{"formula": "ordered Na0.5Li0.5TaS2", "sg": "P-3m1, no. 164", "xc": "PBEsol", "elastic Debye temperature θD [K]": 391.6}
{"formula": "Sc5Co4Ga", "sg": "P4/mmm", "case": "+0.8% uniaxial strain along [100]", "xc": "PBEsol", "net magnetic moment μ [μB/atom]": 0.04}